DFT results

Q: What does rev-vdW-DF2 give for an adlayer of atomic Cu on Al/Cu-terminated η2-CuAl(001) (axes b < c < a) (in-plane cell area 1.23 nm²) (remark: lies above a mixture of thinner and denser layers in rev-vdW-DF2)?
A: The Φ(θ = 12.2 nm⁻²) is 4.83 eV, the q_Bader per adsorbate (average, 12.2 nm⁻²) is -0.35 e, the Φ(θ = 14.6 nm⁻²) is 4.78 eV, the q_Bader per adsorbate (average, 14.6 nm⁻²) is -0.31 e, the Φ(θ = 16.2 nm⁻²) is 4.68 eV and the q_Bader per adsorbate (average, 16.2 nm⁻²) is -0.29 e.

Task: estimate the r²SCAN on rescaled PBEsol geometries result for a freestanding 1.19-nm-diameter nanowire oriented along the [10-10] direction of Co in P6_3/mmc, No. 194 (46 atoms per unit cell) (remark: this method missed its lab check on elements' work functions).
Answer: electron work function 4.40 eV

Task: estimate the rev-vdW-DF2//r²SCAN+rVV10 result for the initially clean (100) surface of cubic TaN after 10.4 N per nm² were each replaced by 2 O (surface area of 0.77 nm² per cell) (remark: a rebuilt layer, which a real surface needn't reach; r2SCAN+rVV10's magnetism here may be an artefact; the slab may be too thin; the starting surface has a lower form).
Answer: E_vac − E_F 5.52 eV and change in surface work function compared with the surface before modification 2.01 eV

Q: What does rev-vdW-DF2 give for an adlayer of EtCp on Rh(100) (in-plane cell area 1.16 nm²)?
A: The Φ(θ = 3.4 nm⁻²) is 3.58 eV and the q_Bader per adsorbate (average, 3.4 nm⁻²) is -0.33 e.

Q: What does rev-vdW-DF2 give for one Cd atom on suspended single-layer 1H-TaS2 with one O substituting for S on the upper side (at its adsorption site for approach from above, sheet supercell of 48 atoms)?
A: The Φ (atom side) is 5.64 eV.

Task: estimate the RPBE//r²SCAN+rVV10 result for initially bare ZrN(100), after replacing 7.2 N per nm² by 2 O each (0.84 nm² cell) (remark: a rebuilt layer, which a real surface needn't reach).
Answer: E_vac − E_F 3.26 eV and change in surface work function compared with the surface before modification 1.13 eV

Task: estimate the r²SCAN on rescaled PBEsol geometries result for a free-standing 3 nm thick (111) film of Ni in Fm-3m (15 atomic layers) (remark: this method missed its lab check on elements' work functions).
Answer: electron work function 4.87 eV

Q: What does rev-vdW-DF2//r²SCAN+rVV10 give for Ir(100) + 0.9 Cl/nm² (adsorbed on the bare surface) (surface area of 1.18 nm² per cell) (remark: r2SCAN+rVV10 missed its lab check on level shifts)?
A: The E_vac − E_F is 5.72 eV and the change in surface work function compared with the surface before modification is -0.08 eV.

Task: estimate the DFT (r2SCAN) result for an isolated 2.87 nm thick (100) slab of AlSc in Pm-3m, No. 221 (17-layer slab, Al-terminated on both sides) (remark: this method missed its lab check on elements' work functions).
Answer: electron work function 3.84 eV

Task: estimate the r²SCAN+rVV10 result for a rearranged form of bare C54-TiSi2(001), after adsorbing 0.6 N per nm² (1.57 nm² cell) (remark: a rebuilt layer, which a real surface needn't reach).
Answer: E_vac − E_F 4.54 eV and change in surface work function compared with the surface before modification 0.04 eV

Task: estimate the RPBE on rescaled r²SCAN geometries result for a free-standing 1.75 nm thick (100) film of CoSi in P213 (32 atomic layers, both faces Co/Si-terminated and cut 0.87 Å above the next Co/Si layer, with 5.2 O atoms/nm² adsorbed in an ordered layer on the top face) (remark: this method missed its lab check on elements' work functions).
Answer: WF (avg. of top and bottom faces) 4.76 eV

Task: estimate the DFT (r2SCAN) result for a free-standing 3.89 nm thick (010) film of HfSi2 in Cmcm (26 atomic layers, both faces Si-terminated and cut 2.10 Å above the next Hf layer) (remark: this method missed its lab check on elements' work functions).
Answer: electron work function 5.34 eV

Q: What does r²SCAN+rVV10 give for Nb(110) + 1.1 F/nm² (adsorbed on the bare surface) (surface area of 0.92 nm² per cell) (remark: this method missed its lab check on level shifts)?
A: The E_vac − E_F is 4.62 eV and the change in surface work function compared with the surface before modification is -0.07 eV.

Q: What does PBEsol on rescaled r²SCAN geometries give for an isolated 0.73 nm thick (100) slab of AlPt in P2_13, No. 198 (6 atomic layers thick, Al/Pt termination on both sides, each cut 0.92 Å above the adjacent Al/Pt layer, ordered F adsorption on the top side at a coverage of 4.2 atoms/nm²) (remark: this method missed its lab check on elements' work functions)?
A: The WF (avg. of top and bottom faces) is 5.59 eV.

Q: What does RPBE on rescaled r²SCAN geometries give for a free-standing 0.65 nm thick (11-20) film of MoP in P-6m2 (4 atomic layers, with 5.6 Cl atoms/nm² adsorbed in an ordered layer on the top face) (remark: this method missed its lab check on elements' work functions)?
A: The WF (avg. of top and bottom faces) is 4.66 eV.

Q: What does RPBE on rescaled r²SCAN geometries give for a freestanding 0.59-nm-diameter nanowire oriented along the [10-10] direction of Ti in P6_3/mmc, No. 194 (8 atoms per unit cell) (remark: this method missed its lab check on elements' work functions; partly reconstructed from the ideal cut)?
A: The electron work function is 3.18 eV.

Task: estimate the RPBE on rescaled r²SCAN geometries result for an isolated 0.77 nm thick (010) slab of RhSi in Pnma, No. 62 (number of atomic layers N = 5) (remark: this method missed its lab check on elements' work functions).
Answer: electron work function 4.67 eV

Q: What does r²SCAN+rVV10 give for Al(100) + 9.4 S/nm² (adsorbed on the bare surface) (surface area of 1.27 nm² per cell) (remark: a rebuilt layer, which a real surface needn't reach; this method missed its lab check on level shifts)?
A: The E_vac − E_F is 4.78 eV and the change in surface work function compared with the surface before modification is 0.36 eV.

Task: estimate the DFT (r2SCAN) result for a free-standing 2.83 nm thick (001) film of Os2Al3 in I4/mmm (20 atomic layers, both faces Al-terminated and cut 1.26 Å above the next Os layer) (remark: this method missed its lab check on elements' work functions).
Answer: electron work function 3.23 eV

Task: estimate the PBEsol on rescaled r²SCAN geometries result for an isolated 0.78 nm thick (10-10) slab of Al3Cu2 in P-3m1, No. 164 (7-layer slab, Al-terminated on both sides) (remark: this method missed its lab check on elements' work functions).
Answer: electron work function 4.38 eV

Q: What does DFT (r2SCAN) give for an isolated 0.69 nm thick (100) slab of NbAs in I4_1md, No. 109 (4 atomic layers thick, top surface covered by an ordered oxygen overlayer at 2.4 atoms nm⁻²) (remark: this method missed its lab check on elements' work functions)?
A: The WF (avg. of top and bottom faces) is 4.67 eV.

Task: estimate the RPBE on rescaled r²SCAN geometries result for a freestanding 0.44-nm-diameter nanowire oriented along the [001] direction of HfAl3 in I4/mmm, No. 139 (D0₂₂ phase, 8 atoms per 1D unit cell, Al6Hf2) (remark: this method missed its lab check on elements' work functions; partly reconstructed from the ideal cut).
Answer: electron work function 4.04 eV

Q: What does rev-vdW-DF2 give for atomic oxygen adlayer on the θ-CuAl2(101) surface with Al/Cu termination (in-plane cell area 1.41 nm²) (remark: the surface itself rearranges; lies above a mixture of thinner and denser layers in rev-vdW-DF2)?
A: The Φ(θ = 6.4 nm⁻²) is 4.66 eV, the q_Bader per adsorbate (average, 6.4 nm⁻²) is -1.68 e, the Φ(θ = 8.5 nm⁻²) is 4.57 eV, the q_Bader per adsorbate (average, 8.5 nm⁻²) is -1.68 e, the Φ(θ = 10.7 nm⁻²) is 4.71 eV and the q_Bader per adsorbate (average, 10.7 nm⁻²) is -1.65 e.

Q: What does RPBE on rescaled r²SCAN geometries give for a freestanding 0.59-nm-diameter nanowire oriented along the [2-1-10] direction of NbSi2 in P6_222, No. 180 (9 atoms/cell, cell formula Nb3Si6) (remark: this method missed its lab check on elements' work functions; partly reconstructed from the ideal cut)?
A: The electron work function is 4.03 eV.